MoCp2 adsorbed on Mo/N-terminated β-Mo2N(001)
functional: rev-vdW-DF2
remark: this method missed its lab check
energy of formation from Mo(s), CH4(g) and H2(g): 8.92 eV

CCHCHCHC(C)CHC adsorbed on Ru(0001)
functional: RPBE//rev-vdW-DF2
remark: the same calculation in rev-vdW-DF2 missed its lab check
formation energy (reference species: CH4(g), H2(g)): 10.05 eV